DFT results

AlAg7 (Fm-3m, No. 225), Sn_Al center, on 1 of 4 sublattice sites / MS-PBEl (remark: doubtful: it includes the strain energy of another functional's geometry) / substitution energy: 0.25 eV
Zr2TaSe5Te (Cm) / rVV10 / bulk modulus: 35 GPa
CsIBr (Cm, No. 8) / HSE06 / volume: 55.3 Å³/atom
(100)-oriented Si2CGe surface (Fmm2, No. 42), thickness t = 12.2 Å / PBEsol / electron affinity: 4.15 eV